Ta2V (I4/mmm) by PET-OMAD-S (machine-learned potential) (remark: without LO-TO splitting) => highest zone-center phonon 209 cm-1
cubic Fe (Fm-3m), at p = 2.5 GPa by WC (remark: doubtful) => density of states within about 0.2 eV of the Fermi level 1.603 states/eV per atom, mean Fermi velocity 3.776 10⁵ m/s
tetragonal CaSiP2 (I-42d) by DFT-PBEsol (remark: doubtful) => mean electronic relative permittivity 10.44, long-wavelength refractive index (mean over directions) 3.232
monoclinic K2LaYO4 (P2/m), applied [010]–[001] shear of +2.25% by DFT-PBEsol (remark: without LO-TO splitting) => highest zone-center phonon 479 cm-1